Computed values

* SrAlSiH, (11-20)-oriented slab, ≈8-Å-thick layer: HSE06 hybrid DFT electron affinity χ 3.34 eV